First-principles data

When Ni₂Co₇ in Immm, #71 is calculated with PET-OMat-S (machine-learned potential), the volume is 10.8 Å³/atom. We ran HISS on Ca4Ni4Ga in C2/m and found that its volume is 20.5 Å³/atom.